DFT results

We ran DFT-r2SCAN on intermetallic RhPdPtSn (F-43m) and found that its volume-normalised absorption cross-section of a small spherical particle in water over 400–700 nm is 19 μm²/μm³ and its volume-normalised absorption cross-section of a small spherical particle in water over 700–1350 nm is 5.6 μm²/μm³.
We ran r2SCAN+U on the nickel cobalt fluoride Ni3CoF8 (C222) and found that its average electron effective mass is 28.00 m_e.
We ran r2SCAN+rVV10 on La2Y2S3 (C2/m) and found that its elastic stiffness C46 is -15.0 GPa.
We ran DFT-r2SCAN on intermetallic BaAg5Ga2 (Immm) and found that its ΔEf is -0.15 eV per atom.
We ran DFT-HSE06 on the lithium hafnium oxide Li8HfO6 (R-3) and found that its computed min. direct gap is 7.42 eV, its computed band gap including spin-orbit coupling is 7.11 eV and its computed lowest direct energy gap with spin–orbit effects is 7.40 eV.
When the lanthanum rhodium tin germanide La3RhSn3Ge2 (P-62m) is calculated with DFT-r2SCAN, the number of electrons in occupied 5s states per Sn atom is 1.4, the occupied Sn 5s band center relative to the Fermi level is -7.56 eV, the number of electrons in occupied 5p states per Sn atom is 2.5, the occupied Sn 5p band center relative to the Fermi level is -3.11 eV, the number of electrons in occupied 4s states per Ge atom is 1.4 and the occupied Ge 4s band center relative to the Fermi level is -8.37 eV.
We ran DFT-r2SCAN on the strontium rhodium boride SrRh12B6 (R-3m) and found that its DOS(EF) is 0.77 per eV per atom.
We ran DFT-r2SCAN on O6TeThTl2 (Fm-3m) and found that its V/N is 15.4 Å3/atom.
We ran r2SCAN+rVV10 on the rubidium uranium neptunium sulfide Rb4UNp3S8 (R-3m) and found that its number of electrons in occupied 4p states per Rb atom is 6.0, its occupied Rb 4p band center relative to the Fermi level is -12.54 eV, its number of electrons in occupied 6d states per U atom is 2.0, its number of electrons in occupied 5f states per U atom is 3.1, its occupied U 5f band center relative to the Fermi level is -0.51 eV and its number of electrons in occupied 6d states per Np atom is 1.9.
We ran r2SCAN+rVV10 on KLuGeSe3 (P21/m) and found that its average electron effective mass is 0.40 m_e.
When the rubidium lithium vanadium fluoride Rb3Li2VF8 (P-3m1) is calculated with r2SCAN+U, the magnetic moment at the V site is 1.54 Bohr magnetons.
When CsAgTcF6 (P-31c) is calculated with DFT-HSE06, the computed band gap is 4.37 eV.